crystal & space group & case & theory & remark & result \\
\hline
Be-substituted InAlP$_{2}$ (P-4m2, 6.25% of Al atoms replaced, dopant density 6.8×10²⁰ cm⁻³) & - & long-range-ordered alloy, regularly spaced neutral dopants, constrained to the pristine r2SCAN cell, no SO coupling & HSE06 on r2SCAN geometries & not checked against measurements & VBM position above E$_{F}$ 0.232 eV; Fermi level position below the conduction band minimum 2.452 eV \\
wurtzite GaN & P63mc & As on N's site next to Ca on Ga's site, charge 0, spin 1/2, about C3v symmetry, nucleus: Ca with 4 N at 2.19 to 2.50 Å and 1 As at 2.63 Å, part of the defect, 2.63 Å from the atom with the most spin & PBEsol on HSE06 geometries & the isotropic part lacks core polarization & ⁴³Ca Fermi-contact hyperfine constant -9.47 MHz; anisotropic ⁴³Ca hyperfine constant b (A∥ = a + 2b) -5.01 MHz \\
CH3C(O)CHCCCH adsorbed on Rh(100) & - & - & r2SCAN+rVV10//rev-vdW-DF2 & the same calculation in rev-vdW-DF2 missed its lab check & formation energy w.r.t. CH$_{4}$(g) + H$_{2}$O(g) + H$_{2}$(g) 5.97 eV \\
H abstraction from SiH$_{4}$* forming SiH$_{3}$* and H* on Ir(111) functionalized with 1.9 acac per nm² & - & 1.61 nm² cell, acac: acetylacetonate & harmonic transition-state theory on optB88-vdW//rev-vdW-DF2 & the same calculation in rev-vdW-DF2 missed its lab check on clean surfaces' barriers; the path may rise further; any barrier to entering the layer is left out; only an estimate, as no saddle converged & log10 of the unblocked reaction probability per gas-surface encounter at 300 °C (no blocking by the layer) -1.4 \\
zinc-blende SiGe & F-43m & Ga on Si's site next to a vacancy of Si, an ordered alloy, charge 0, spin 1/2, about C1 symmetry, nucleus: Si with 4 Ge at 2.39 to 2.42 Å, 6.0 Å from the atom with the most spin & PBEsol on HSE06 geometries & the isotropic part lacks core polarization & ²⁹Si Fermi contact term -10.1 MHz; axial component b of the ²⁹Si hyperfine tensor (A∥ = a + 2b) -3.20 MHz \\
chd adsorbed on Ru(0001) precovered with 0.6 cymene per nm² & - & 1.59 nm² cell, chd: 1,3-cyclohexadiene, cymene: p-cymene & optB88-vdW//rev-vdW-DF2 & the same calculation in rev-vdW-DF2 missed its lab check on clean surfaces & ΔE$_{ads}$ (negative for stable adsorption) -2.04 eV \\
Ge(111), with one F on each top Ge atom & - & etch step (*Ge)3GeF + H2O(g) + H2O(g) → (*Ge)3Ge(OH) + HF(g) + H2O(g) (H2O replacing F, with a second H2O as the proton's relay), 1.25 nm² cell & r2SCAN+rVV10 & not checked against measurements & joint adsorption energy of both molecules prior to reaction, with negative values for bound states -1.29 eV; energy change of reaction, separated reactants to products after desorption 0.14 eV; reaction energy from the separated reactants to the adsorbed products, before desorption -1.18 eV; total desorption energy of both volatile products 1.32 eV \\
hydroxylated monoclinic ZrO$_{2}$(001) surface bearing 7.5 bridging OH/nm², after 3.7 OH/nm² were substituted by Br & - & reaction OH(surface) + 1/2 Br2(g) → Br(surface) + 1/2 O2(g) + 1/2 H2(g), 1.07 nm² surface cell & RPBE//r2SCAN+rVV10 & not checked against measurements & ΔE$_{r}$ averaged over coverage from 0 to this value 1.89 eV \\
rutile TiO$_{2}$ & - & Tc on the Ti site (TcTi), charge 0, spin 3/2, about D2h symmetry, nucleus: Ti with 6 O at 1.93 to 2.00 Å, 2.98 Å from the atom with the most spin, mean of 2 alike & hybrid DFT (HSE06) & hardly checked against measurements for such a metal & principal titanium-47 hyperfine parameter closest to zero -2.11 MHz; intermediate-magnitude principal value of the ⁴⁷Ti hyperfine tensor -2.40 MHz; principal value of A(⁴⁷Ti) with the largest magnitude -2.79 MHz; core-polarization contribution to the ⁴⁷Ti isotropic hyperfine coupling 0.15 MHz \\
α-cristobalite SiO2(101) with 2.4 OSiMe3 and 2.4 OH per nm² & - & C atom (in a molecule with no bond to the surface; bonded to 3 H and N; one of 4 alike) of intact adsorbed Hf(NEtMe)4, coverage 0.61 per nm² & r2SCAN+rVV10 & one of several forms of this termination & smallest bonded C–H distance 1.09 Å; largest bonded C–H distance 1.10 Å; carbon–nitrogen bond length 1.45 Å; height along the surface normal, measured from the adsorbate-free slab's topmost heavy atom 3.0 Å \\
pristine AlN(10-10) surface & - & reaction H2 → H* + H* (dissociative adsorption), 0.93 nm² surface cell & rev-vdW-DF2//r2SCAN+rVV10 & not checked against measurements & ΔE$_{ads}$ before reaction (negative if bound) -0.22 eV; reaction energy relative to the separated reactants -1.25 eV; energy change from the separated reactants to the product, at the best site located -1.56 eV \\
Zn$_{4}$SeS$_{3}$ & P-43m & interstitial Mg atom (Mg$_{i}$), alloy with an ordered atomic arrangement & r2SCAN with HSE06 band edges & a lower state may be missing; the guest may have taken a host atom's site; such peaks were too low in GaN & vertical emission energy for radiative hole capture by the 0 state 1.92 eV \\
periodic bulk crystal of ZnF$_{2}$ & P42/mnm & etch reaction ZnF2(s) + CF3COOH(g) → ZnF(CF3COO)(g) + HF(g) & ωB97M-V//r2SCAN+rVV10 & only r2SCAN+rVV10 has a lab check's verdict & net reaction energy per atom removed 2.59 eV \\
NH$_{3}$* → NH$_{2}$* + H* on Al/Co-terminated CoAl(110) with 6.6 preadsorbed Al(CH$_{3}$) per nm² & - & surface cell area 0.91 nm² & r2SCAN+rVV10//rev-vdW-DF2 & the same calculation in rev-vdW-DF2 missed its lab check on clean surfaces' barriers; the layer rearranges into a higher form than its reference, and a lower one may exist; the slab's lower magnetic state isn't used & activation energy (E$_{a}$) relative to the adsorbed reactant state 0.93 eV; activation energy of the reverse reaction from the separately adsorbed products 1.24 eV; energy of the activated complex relative to the reactant in the gas phase 0.48 eV; E$_{TS}$(covered) − E$_{TS}$(clean), both relative to the gas phase 0.65 eV \\
gaseous RuH(PH2)(CO)4 & - & - & ωB97X-D3(BJ) & - & total dipole moment 2.18 D \\
nickel at the coincidence-lattice interface of copper (111) with the oxygen-terminated (0001) face of α-quartz SiO$_{2}$ & - & 1 solute per 0.66 nm², 4:1 surface unit cell match, twist angle 0°, SiO$_{2}$ strain 2.8% and 2.8% & DFT (PBEsol) & the same calculation in r2SCAN missed its lab check; an idealized interface, with no sites tried inside the SiO2; the conductor would break within itself first; the bare oxygen-rich face may have a lower form & change in ideal work of separation per segregant atom, Rice-Wang thermodynamic model, segregant on the Cu fracture surface (negative if embrittling) -0.06 eV \\
a free-standing (101) film of 6 cation layers cut from tetragonal (P42/nmc) HfO2 & - & indexed on a 3.6 × 3.6 × 5.2 Å cell, bare, doped with 2 Dy for Hf and 1 O vacancy per 45 Å² cell, dopants in the middle layers & r2SCAN+rVV10 & not checked against measurements; the doped film is only metastable & mean Δ bond vector, doped vs undoped, cation layer 1 from the surface, symmetrized over both faces 0.19 Å; mean Δ bond vector, doped vs undoped, cation layer 2 from the surface, symmetrized over both faces 0.28 Å; mean Δ bond vector, doped vs undoped, cation layer 3 from the surface, symmetrized over both faces 0.23 Å \\
Co_Si substitutional defect at the Σ5 (210)[001] symmetric tilt GB in NiSi$_{2}$ (fluorite) & - & solute on the Si site 2.4 Å away from the interface plane, boundary area of 1.30 nm² per solute atom & DFT (r2SCAN) & not checked against measurements & energy change on moving the solute from a substitutional site in bulk NiSi$_{2}$ to the segregation site -0.21 eV \\
gaseous TeOF4 & - & name: tetrafluorooxotellurium & G0W0@ωB97X-D3(BJ)//ωB97X-D3(BJ) & not checked against measurements & E$_{B}$ of occupied level 2 (numbered from the HOMO, degenerate levels grouped) 13.4 eV; E$_{B}$ of occupied level 3 (numbered from the HOMO, degenerate levels grouped) 15.1 eV; E$_{B}$ of occupied level 4 (numbered from the HOMO, degenerate levels grouped) 16.0 eV; E$_{B}$ of occupied level 5 (numbered from the HOMO, degenerate levels grouped) 16.5 eV; E$_{B}$ of occupied level 6 (numbered from the HOMO, degenerate levels grouped) 17.4 eV; E$_{B}$ of occupied level 7 (numbered from the HOMO, degenerate levels grouped) 18.1 eV \\
gaseous Sn(OMe)2 & - & name: dimethoxotin & G0W0@ωB97X-D3(BJ)//ωB97X-D3(BJ) & - & E$_{B}$ of occupied level 1 (numbered from the HOMO, degenerate levels grouped) 9.6 eV \\
bilayer of α-In2Se3-type In2Te3 (fourfold side down) in AbBcA CaAbC stacking & - & registry given bottom first, anions in caps & HSE06 on r2SCAN+rVV10 geometries & not checked against measurements; a layer's own planes slip at some shifts, so it may keep its form only by symmetry & top of the valence band at 0.29 of the distance from Γ to M referred to the vacuum level above -5.969 eV; fraction of the VBM state localized on layer 1 from the bottom 0.00 %; fraction of the VBM state localized on layer 2 from the bottom 100 %; M-point conduction-band minimum (CBM) measured from the upper-surface vacuum level -5.634 eV; fraction of the CBM state localized on layer 1 from the bottom 94 %; fraction of the CBM state localized on layer 2 from the bottom 6 % \\
first transition state in the aqueous cleavage of the Ge-O bond of Ge(OH)3-OSiH3 (a cluster model of SiGe's oxide) by water & - & 6 further explicit waters, in pure water, associative path; at this point: Ge-O forms & ωB97M-V/SMD//B3LYP-D4 & - & Ge–O(leaving group) Wiberg bond index 0.69; IAO partial charge of the central Ge 1.75 e; IAO partial charge of the leaving oxygen atom -0.99 e; WBI of the forming Ge–O bond 0.17 \\
a shorted capacitor of polar (Pca21) ZrO2 (111) between Ru(0001) electrodes & - & 8 cation planes thick, hcp Ru strained to fit the film, abrupt single-domain model, polarization counted from cubic fluorite & TASK on r2SCAN+rVV10 geometries & the same calculation in HSE06 missed its lab check & φ$_{Bn}$ at the interface where P points from the electrode into the film 1.96 eV; electron barrier Φ$_{e}$ at the interface with positive bound polarization charge 2.24 eV; Φ$_{p}$ (P pointing away from the interface) 3.13 eV; φ$_{Bp}$ at the interface where P points from the film into the electrode 2.85 eV \\
a-ZrO$_{2}$-coated a-Al$_{2}$O$_{3}$ & - & Zr atom (bonded to 6 O at 2.06 to 2.26 Å; 2.4 Å from the defect's centre; 4.7 Å into the amorphous ZrO2 from the interface) at an O vacancy (charge +2; 5.7 Å into the amorphous ZrO2 from the interface) in a stack & r2SCAN ΔSCF on HSE06 geometries & atoms' shifts narrowly missed their lab check; one small model of the interface; includes a wider rearrangement of the stack & Zr 3d binding energy shift relative to the average inside the defect-free amorphous ZrO$_{2}$ 0.45 eV \\